Computed values

We ran TM on Y2TeS [R3m] (remark: doubtful: it includes the strain energy of another functional's geometry) and found that its heat of formation is -1.84 eV/atom.
When ordered Hf0.5Zr1.5Pd [P4mm] is calculated with SevenNet-0 (machine-learned potential), the heat of formation is -0.48 eV/atom.
When AlMg2Pd2 [Immm] is calculated with r2SCAN-L (remark: doubtful: it includes the strain energy of another functional's geometry), the heat of formation is -0.60 eV/atom.
We ran WC on Al2PdRu [Fm-3m] and found that its heat of formation is -0.80 eV/atom.
When AlB8Mg3 [P6/mmm] is calculated with r2SCAN+rVV10, the heat of formation is -0.19 eV/atom.
We ran DFT (PBEsol) on Ag3Ba4CuMg4 [I4mm] and found that its heat of formation is -0.15 eV/atom.
When MgRhSb [F-43m] is calculated with PET-OMat-S (machine-learned potential), the heat of formation is -0.51 eV/atom.
We ran DFT (r2SCAN) on Ag3LiS2Se2Ti [Cmm2] and found that its heat of formation is -0.77 eV/atom.
When Ti2MoCu [P4/mmm] is calculated with DFT (PBEsol), the heat of formation is -0.15 eV/atom.
When Zn4SSe2Te [R3m] is calculated with TM (remark: doubtful: it includes the strain energy of another functional's geometry), the heat of formation is -0.36 eV/atom.
When HfSSe [P3m1] is calculated with RPA@r2SCAN, the heat of formation is -1.66 eV/atom.
We ran rVV10 on InGa3Te4I4 [P1] and found that its heat of formation is -0.54 eV/atom.
When BeC4HgN4S4 [I-4] is calculated with vdW-DF3-opt1, the heat of formation is -0.08 eV/atom.
When AsPd2SiSr [I4mm] is calculated with DFT (r2SCAN), the heat of formation is -0.85 eV/atom.
We ran vdW-DF3-opt2 on W3MoGeSi7 [P4mm] and found that its heat of formation is -0.32 eV/atom.
We ran rSCAN on Zr2AuAg [P4mm] (remark: doubtful: it includes the strain energy of another functional's geometry) and found that its heat of formation is -0.37 eV/atom.
When NNbO2Pb [I4cm] is calculated with TM, the heat of formation is -1.59 eV/atom.
When HfIrLiSi [F-43m] is calculated with DFT (r2SCAN), the heat of formation is -0.91 eV/atom.
When Ba2Sr7CaMg2 [I4mm] is calculated with DFT (PBEsol), the heat of formation is -0.01 eV/atom.
We ran MACE-MPA-0 (machine-learned potential) on AlNbPd2 [P4/mmm] and found that its heat of formation is -0.63 eV/atom.
We ran DFT (r2SCAN) on KPSSe [Cc] and found that its heat of formation is -0.75 eV/atom.
We ran AM05 on MgHgSi2P4 [I-4] and found that its heat of formation is -0.31 eV/atom.
When ordered CdS0.25Se0.75 [Cm] is calculated with DFT (LDA) (remark: doubtful: it includes the strain energy of another functional's geometry), the heat of formation is -0.55 eV/atom.
We ran SevenNet-0 (machine-learned potential) on CrRh4 [I4/m] and found that its heat of formation is -0.09 eV/atom.
We ran optB88-vdW on NbRuTaW [P4mm] and found that its heat of formation is -0.25 eV/atom.
We ran DFT (r2SCAN) on AuCs2F [Cmcm] and found that its heat of formation is -1.56 eV/atom.
When AsLi2Se4Tl [I-42m] is calculated with MACE-MPA-0 (machine-learned potential), the heat of formation is -0.59 eV/atom.
When AlAs4Ga2In [Pmm2] is calculated with r2SCAN+SOC (remark: doubtful: it includes the strain energy of another functional's geometry), the heat of formation is -0.47 eV/atom.
We ran hybrid DFT (HSE06) on Ag2Al3La [P6/mmm] and found that its heat of formation is -0.43 eV/atom.
We ran DFT (PBEsol) on GeSn5C2 [R3m] and found that its heat of formation is 0.51 eV/atom.
We ran r2SCAN+D3(BJ)-ATM on BiGaS6Sb2 [R3m] and found that its heat of formation is -0.42 eV/atom.
We ran BEEF-vdW on Br3Cl3Li5Na [P1] (remark: doubtful: it includes the strain energy of another functional's geometry) and found that its heat of formation is -1.85 eV/atom.